rhombohedral K₄CaI₆ (R3̄c) was studied in r2SCAN+rVV10, where its bulk modulus equals 14 GPa.
Within r2SCAN+rVV10, orthorhombic MgCl₂·H₂O (Pnma) is found to have a bulk modulus of 28 GPa.
Within r2SCAN+rVV10, cubic ScRuH₃ (Pm3̄m) is found to have a bulk modulus of 158 GPa.
hexagonal MgMoN₂ (P6₃/mmc) was studied in PBEsol, where its bulk modulus equals 261 GPa.
orthorhombic Y₂ScCu₄Ge₄ (Immm) was studied in r2SCAN, where its bulk modulus equals 109 GPa.
Within r2SCAN, cubic SrAcIn₂ (Fm3̄m) is found to have a bulk modulus of 38 GPa.
Within r2SCAN, monoclinic PtHf₁₂Sn₃O₃₂ (C2) is found to have a bulk modulus of 194 GPa.
monoclinic Y₂FeGe₄ (P2₁) was studied in r2SCAN, where its bulk modulus equals 85 GPa.